Calculated properties

When tetragonal MoW₇ (space group P4/mmm, no. 123) is calculated with BEEF-vdW, the DOS near EF (about ±0.2 eV) is 0.505 states/eV per atom.
When monoclinic TaNb₃AsP₃ (space group Cm, no. 8) (at 20 GPa) is calculated with GGA-PBEsol, the DOS near EF (about ±0.2 eV) is 0.122 states/eV per atom.
When tetragonal uranium diantimonide (USb₂) (space group P4/nmm, no. 129) is calculated with HSE (remark: doubtful: it includes the strain energy of another functional's geometry), the ΔHf is -0.72 eV/atom. In experiments on it, the formation enthalpy is -176 kJ/mol, or -0.608 eV/atom (298 K).
We ran PET-MAD-S 1.6 (machine-learned potential) on tetragonal AgIn₂BiSe₂ (space group I-4m2, no. 119) and found that its second-order elastic constant C44 is 14.42 GPa, its VRH Poisson's ratio is 0.365, its polycrystalline longitudinal elastic wave velocity vl is 3.092 km/s, its transverse elastic wave velocity in the polycrystal is 1.426 km/s and its elastic Debye temperature θD is 151.9 K.
We ran r²SCAN on Zr2InN (space group P63/mmc) (-0.5% uniaxial strain along [0001]) and found that its cell volume per atom is 17.5 Å³/atom.
We ran r²SCAN+rVV10+SOC on rhombohedral AgZnIn₂ (space group R-3m, no. 166) and found that its ΔHf is 0.05 eV/atom.
We ran GGA-PBEsol on HfTiZr4Sn4 (space group P4/m) (on the lattice of HfTiZr4Ga4) and found that its DOS near EF (about ±0.2 eV) is 0.829 states/eV per atom.
We ran MACE-MPA-0 (machine-learned potential) on Sb4SeS2 (space group R-3m) (remark: doubtful: it includes the strain energy of another functional's geometry) and found that its ΔHf is -0.14 eV/atom.